At the AM05 level, a neutral magnesium vacancy (V_Mg) (2-fold site) in tetragonal InAu2Mg7 in I4/mmm (50-atom cell, from the pure elements) (remark: doubtful: it includes the strain energy of another functional's geometry) shows a formation energy of 1.24 eV. According to PET-OMat-S (machine-learned potential), neutral antisite antimony on the indium sublattice (Sb_In) (site 1 of 3) in monoclinic In3Au4Sb3Bi2 in Cm (36-atom cell, from the pure elements) (remark: doubtful) has a formation energy of 0.52 eV. At the PBEsol+D3(BJ) level, a neutral As vacancy (next to 4 Ga) in InGa2AsSb2 in Pm (24-atom cell, from the pure elements) (remark: doubtful: it includes the strain energy of another functional's geometry) shows a formation energy of 2.86 eV. At the r²SCAN+rVV10 level, neutral antisite niobium on the ruthenium sublattice (Nb_Ru) (site 1 of 3) in triclinic Al4Ni3Ru3Nb2 in P1 (36-atom cell, from the pure elements) shows a formation energy of 1.15 eV. At the PBEsol level, neutral antisite nitrogen on the carbon sublattice (N_C) in hexagonal Nb3Ti2CN4 in P-6m2 (40-atom cell, from the pure elements) shows a formation energy of -2.68 eV. At the PBEsol level, a neutral H interstitial in HgMnF6 in R-3 (32-atom cell, from the pure elements) shows a formation energy of -0.51 eV. According to vdW-DF2, neutral antisite sulfur on the tin sublattice (S_Sn) in triclinic SnPbS2 in P-1 (32-atom cell, from the pure elements) (remark: doubtful: it includes the strain energy of another functional's geometry) has a formation energy of 2.35 eV. According to HSE06, neutral antisite yttrium on the palladium sublattice (Y_Pd) (next to 8 Au and 4 Pd) in monoclinic Au4Pd3Y in C2/m (32-atom cell, from the pure elements) (remark: doubtful: it includes the strain energy of another functional's geometry) has a formation energy of -2.54 eV. According to PET-MAD-S 1.6 (machine-learned potential), neutral antisite magnesium on the lanthanum sublattice (Mg_La) in tetragonal Sn9La2Mg in P4/mmm (24-atom cell, from the pure elements) has a formation energy of 2.65 eV. At the r²SCAN level, neutral antisite tungsten on the ruthenium sublattice (W_Ru) (site 1 of 3) in orthorhombic Ru5Mo2W in Fmm2 (32-atom cell, from the pure elements) shows a formation energy of 1.02 eV. According to r²SCAN+D4, neutral interstitial xenon (Xe_i) in monoclinic ZnLiCl3 in C2/m (30-atom cell, from the pure elements) (remark: doubtful: it includes the strain energy of another functional's geometry) has a formation energy of 2.11 eV. At the HSE06 level, a neutral yttrium vacancy (V_Y) (site 1 of 2) in monoclinic InY6Te5 in C2/m (36-atom cell, from the pure elements) (remark: doubtful: it includes the strain energy of another functional's geometry) shows a formation energy of 1.23 eV. At the optB88-vdW level, neutral antisite platinum on the silicon sublattice (Pt_Si) in orthorhombic Pt5Ti5Ge3Si2 in Imm2 (30-atom cell, from the pure elements) (remark: doubtful: it includes the strain energy of another functional's geometry) shows a formation energy of 2.30 eV. According to PBEsol, neutral antisite scandium on the platinum sublattice (Sc_Pt) (site 2 of 4) in tetragonal Pt7ScCa2P3 in I-4m2 (26-atom cell, from the pure elements) has a formation energy of 0.59 eV. At the HSE06 level, a neutral N-on-P antisite (site 1 of 4) in Al6NP4As in Pm (24-atom cell, from the pure elements) (remark: doubtful: it includes the strain energy of another functional's geometry) shows a formation energy of 0.38 eV. According to PBEsol, a neutral calcium vacancy (V_Ca) (12-fold site) in monoclinic Al2Ga4Ca3 in C2/m (27-atom cell, from the pure elements) has a formation energy of 2.77 eV. According to MS-PBEl, neutral antisite iron on the tin sublattice (Fe_Sn) in hexagonal SnFe3Hf2 in P6_3/mmc (36-atom cell, from the pure elements) (remark: doubtful: it includes the strain energy of another functional's geometry) has a formation energy of 0.80 eV. According to r²SCAN+SOC, a neutral silver vacancy (V_Ag) in orthorhombic AgPd2Y5 in Fmmm (32-atom cell, from the pure elements) (remark: doubtful: it includes the strain energy of another functional's geometry) has a formation energy of 1.61 eV. At the r²SCAN level, neutral antisite aluminum on the nickel sublattice (Al_Ni) (site 2 of 4) in monoclinic Al3Ni7 in C2/m (30-atom cell, Ni-rich) shows a formation energy of 1.45 eV. According to SevenNet-0 (machine-learned potential), a neutral lithium vacancy (V_Li) in tetragonal Li2RbF3 in I4/mmm (30-atom cell, from the pure elements) has a formation energy of 4.84 eV. According to r²SCAN, a neutral Cu vacancy in Cu4I3Cl in P-43m (32-atom cell, from the pure elements) has a formation energy of -0.54 eV. At the r²SCAN level, a neutral W-on-Mo antisite in Zr2WMoC4 in P2/m (32-atom cell, from the pure elements) shows a formation energy of 0.04 eV. According to PBEsol, a neutral Ge vacancy in SnGeSi2O8 in P2/m (48-atom cell, from the pure elements) has a formation energy of 11.47 eV. At the LDA level, neutral antisite tellurium on the zinc sublattice (Te_Zn) (next to 3 Se and 1 Te) in rhombohedral Zn2SeTe in R3m (28-atom cell, from the pure elements) (remark: doubtful: it includes the strain energy of another functional's geometry) shows a formation energy of 2.36 eV.